DFT results

With r²SCAN+rVV10, we obtain for Sc-substituted polar orthorhombic HfO2 with Sc on 6.25% of cation sites and 1.56% of the O sites vacant to compensate it (single-domain (111) epitaxial film at 0% in-plane biaxial strain, single Hf30Sc2O63 SQS, 1 ∥ long axis, 3 ∥ polarization defined relative to the fluorite phase) (remark: not checked against measurements) a piezoelectric constant d33,f of a clamped film (along its normal) of -1.35 pm/V. Calculations on the reaction CuCl* → Cu* + Cl* on Al-terminated θ-CuAl2(001) precovered with 4.1 CH3 per nm² (1.46 nm² cell) with harmonic transition-state theory on RPBE//rev-vdW-DF2 (remark: the surface itself rearranges; an adsorbed state may be short-lived; it may split as it lands; no saddle, as the path falls straight to the products) yield a log10 of the forward rate constant in s⁻¹ (200 °C) of 11.5, a log10 of the forward rate constant in s⁻¹ (300 °C) of 11.7 and a log10 of the forward rate constant in s⁻¹ (400 °C) of 11.8. Calculations on a Mo atom (in F5Mo; bonded to 5 F, and to Ru of the surface) of the adsorbed product of the step MoF6 → MoF5* + F* on bare Ru(0001) (coverage 0.99 per nm²) with r²SCAN on r²SCAN+rVV10 geometries (remark: the product may have lower forms) yield a Bader charge of Mo (ground state) of 2.12 e, a Bader charge of Mo (with the core hole, counting its charge) of 1.73 e and an adsorbate's gain of Bader electrons with the core hole (which overstates the charge transfer) of 1.20. Calculations on Ir(acac)(CO)2 adsorbed on Ir(111) precovered with 2.5 acac per nm² (1.61 nm² cell, acac: acetylacetonate) with RPBE//rev-vdW-DF2 (remark: the same calculation in rev-vdW-DF2 missed its lab check on clean surfaces) yield an adsorption energy (negative if bound) of 1.49 eV and a change in adsorption energy from the clean surface (positive if weaker) of 2.45 eV. With HSE06-D3(BJ)//r²SCAN+rVV10, we obtain for the reaction O-H* + HfCl4 → O-HfCl3* + HCl at a full inhibitor layer of butanethiol (bound by BuSH + OH* → C4H9S* + H2O; 5.7 per nm²), less one molecule per cell, on native cobalt oxide, modelled as wurtzite CoO(0001) with 5.7 bridging OH/nm² (cell footprint 1.40 nm²) (remark: not checked against measurements) a reaction energy (from the separated reactants to the separated products) of -0.20 eV. With r2SCAN, we obtain for an O atom (bonded to 2 In and 1 Ga; 3.91 Å from the defect) at an O vacancy holding two H (charge 0; as two H on metals; the missing O was bonded to 2 In, 1 Ga and 1 Zn; nearest metals Ga at 2.1 Å, In at 2.2 Å, Zn at 2.3 Å, In at 2.5 Å and Zn at 3.2 Å) in a-InGaZnO4 (remark: such values missed their lab check; a learned potential made the glass; the sign means little, as η is near 1) a quadrupole coupling C_Q of ¹⁷O of 3.86 MHz and a field-gradient asymmetry η of 0.91. Calculations on Se on N's site at the I1 stacking fault on (0001) in AlN (space group P63mc) (charge +1) with r2SCAN yield a Bader charge of Se (on the site nearest the fault plane) of -1.68 e, a distance from Se to its nearest atom (on the site nearest the fault plane) of 2.279 Å, a Bader charge of Se (far from the fault) of -1.69 e and a distance from Se to its nearest atom (far from the fault) of 2.276 Å. With HSE06, we obtain for the point defect N_O in baddeleyite (zirconia) (threefold-coordinated O site, -1 charge state) an on-site force constant of N (softest direction) of 4.9 eV/Å², an on-site force constant of N (intermediate direction) of 18.2 eV/Å² and an on-site force constant of N (stiffest direction) of 33.4 eV/Å². Calculations on gaseous Ti(MeCp)(OEt)3 with PBE0-D3(BJ) yield a dipole moment of 0.66 D, a HOMO energy of -6.70 eV, a calculated HOMO-LUMO gap of 6.06 eV, a zero-point energy of 848.8 kJ/mol, a standard entropy at 298 K of 616 J/(mol K) and a harmonic wavenumber of the strongest infrared band of 1179 cm-1. Calculations on an O atom (bonded to 4 In; 3.28 Å from the defect) at an O vacancy holding one H (charge -1; as H on metal; the missing O was bonded to 3 In; nearest metals In at 2.1 Å, In at 2.2 Å, In at 2.4 Å, Ga at 2.9 Å and In at 3.5 Å) in amorphous multicomponent oxide with In, Ga and Zn cations in a mole ratio of 10:1:1 with LAK on r²SCAN geometries (remark: such values missed their lab check; a learned potential made the glass; it may ionize in a larger cell; metals trap two of the electrons, and in HSE06 such forms are almost never as stable as charge +1; includes a lasting rearrangement of the glass) yield a quadrupole coupling C_Q of ¹⁷O of 2.90 MHz. Calculations on dissociation of adsorbed SiH3F into adsorbed SiH3 and an adsorbed F atom on Si-terminated PtSi(011) (axes b < a < c) with RPBE//rev-vdW-DF2 yield an energy of the transition state relative to the gas-phase reactant of 0.93 eV. Calculations on Ti(CH2)(CH3) adsorbed on N/Ti-terminated TiN(100) with rev-vdW-DF2 yield a shortest bond from adsorbate Ti to surface N of 1.91 Å, a shortest bond from adsorbate Ti to surface Ti of 2.86 Å, a shortest bond from adsorbate C to surface Ti of 2.30 Å, a longest Ti-C bond length within the adsorbate of 2.12 Å, a longest C-H bond length within the adsorbate of 1.15 Å and a Ti-H bond length within the adsorbate of 2.07 Å.